First-principles data

## hexagonal Sc2LuN (space group P6_3/mmc)
DFT (r2SCAN) results
net spin moment: 0.00 Bohr magnetons per atom

## trigonal Zr9Be8PbSi8Bi (space group P3m1)
DFT (r2SCAN) results
net spin moment: 0.00 Bohr magnetons per atom

## tetragonal VAg2KS4 (space group I-42m)
DFT (r2SCAN) results
net spin moment: 0.00 Bohr magnetons per atom

## monoclinic MoTiZnBi2O9 (space group Cm)
r2SCAN+rVV10 results
net spin moment: 0.00 Bohr magnetons per atom

## orthorhombic Pd5Co (space group Cmmm)
DFT (r2SCAN) results
net spin moment: 0.66 Bohr magnetons per atom

## TiPdPt2 (space group P4/mmm)
DFT (r2SCAN) results
net spin moment: 0.00 Bohr magnetons per atom

## monoclinic Nb2TeBr3 (space group C2/m)
r2SCAN+D4 results
net spin moment: 0.00 Bohr magnetons per atom

## Tl2GeSiTe4 (space group I-42m)
r2SCAN+rVV10 results
net spin moment: 0.00 Bohr magnetons per atom

## tetragonal AlNi2Si (space group P4/mmm)
DFT (r2SCAN) results
net spin moment: 0.00 Bohr magnetons per atom

## Pd2AlSi (space group P21)
DFT (r2SCAN) results
net spin moment: 0.00 Bohr magnetons per atom

## rhombohedral Bi17Se2 (space group R-3m)
r2SCAN+rVV10 results
net spin moment: 0.00 Bohr magnetons per atom

## RbW2O5 (space group Pnma)
DFT (r2SCAN) results
net spin moment: 0.00 Bohr magnetons per atom

## trigonal PdCo2CuTe6 (space group P-31m)
DFT (r2SCAN) results
net spin moment: 0.00 Bohr magnetons per atom

## hexagonal Al19Pt8Y3 (space group P6_3/mmc)
DFT (r2SCAN) results
net spin moment: 0.00 Bohr magnetons per atom

## GaSn3I5BrCl3 (space group P-3)
HSE06+D3 results
net spin moment: 0.00 Bohr magnetons per atom

## trigonal Co5Zr3Si (space group P-3m1)
DFT (r2SCAN) results
net spin moment: 0.00 Bohr magnetons per atom